Computed values

- Eu4N2BrCl [P-6m2]: HSE06 calculated E_g (direct) 0.78 eV
- Ba2MnS3F2 [Pnma]: HSE06 calculated E_g (direct) 0.76 eV